First-principles data

IrCo3 (space group No. 62) / hybrid DFT (HSE06) / calculated energy gap: 0.00 eV
Al2SrP2 (space group No. 194) / DFT (r2SCAN) / calculated energy gap: 0.40 eV
CaTlCsCl6 (space group No. 149) / hybrid DFT (HSE06) / calculated energy gap: 3.80 eV
ordered Sr1.5Ca1.5Zn2 (space group No. 38) / DFT (r2SCAN) / calculated energy gap: 0.00 eV
Na6NiI8 (space group Fm-3m) / r2SCAN+U+rVV10 / calculated energy gap: 2.20 eV
ordered Cs0.5Rb1.5O (space group No. 224) / r2SCAN+rVV10 / calculated energy gap: 1.71 eV
V6CuAl5 (space group Immm) / DFT (r2SCAN) / calculated energy gap: 0.00 eV
MnFe3P4O16 (space group No. 6) / r2SCAN+U / calculated energy gap: 1.52 eV
SrSnF6 (space group R-3) / hybrid DFT (HSE06) / calculated energy gap: 7.61 eV
Cl5F (space group No. 8) / hybrid DFT (HSE06) / calculated energy gap: 3.89 eV
HgCs2SBr6 (space group No. 139) / hybrid DFT (HSE06) / calculated energy gap: 2.02 eV
NiV3Ta2 (space group No. 166) / DFT (r2SCAN) / calculated energy gap: 0.00 eV
LuPd2Si (space group Pnma) / DFT (r2SCAN) / calculated energy gap: 0.00 eV
ScHfPt4Ga2 (space group P-6m2) / DFT (r2SCAN) / calculated energy gap: 0.00 eV
C6H12N2O6P2Zn2 (space group No. 14) / r2SCAN+rVV10 / calculated energy gap: 5.77 eV
NaFeCl5 (space group C2/c) / hybrid DFT (HSE06) / calculated energy gap: 1.09 eV
GdCeCs2S4 (space group No. 164) / r2SCAN+rVV10 / calculated energy gap: 0.63 eV
C10H15Cl2CrO (space group No. 2) / hybrid DFT (HSE06) / calculated energy gap: 2.64 eV
C12H14N4O5 (space group No. 2) / hybrid DFT (HSE06) / calculated energy gap: 2.82 eV
HoDyTl2Se4 (space group No. 10) / hybrid DFT (HSE06) (remark: 4f levels left out) / calculated energy gap: 1.68 eV
Sc3RbF10 (space group No. 51) / hybrid DFT (HSE06) / calculated energy gap: 8.23 eV
AgCrSnSe4 (space group Imma) / hybrid DFT (HSE06) / calculated energy gap: 0.64 eV
FeZn2K3F9 (space group No. 12) / hybrid DFT (HSE06) / calculated energy gap: 3.40 eV
GaLa3Te2 (space group No. 70) / hybrid DFT (HSE06) / calculated energy gap: 0.00 eV
SrCsH2F (space group No. 123) / hybrid DFT (HSE06) / calculated energy gap: 3.76 eV
PdLi2H4 (space group No. 139) / hybrid DFT (HSE06) / calculated energy gap: 2.38 eV
Ti2CrSe6 (space group No. 12) / hybrid DFT (HSE06) / calculated energy gap: 0.00 eV
InAu4Sb (space group No. 8) / hybrid DFT (HSE06) / calculated energy gap: 0.00 eV
Ba2Te3 (space group No. 141) / hybrid DFT (HSE06) / calculated energy gap: 0.00 eV
Mo2FeAgO8 (space group No. 15) / hybrid DFT (HSE06) / calculated energy gap: 2.90 eV
C8H18Si2 (space group No. 14) / hybrid DFT (HSE06) / calculated energy gap: 6.28 eV
CaTaAsO6 (space group P-31c) / hybrid DFT (HSE06) / calculated energy gap: 4.57 eV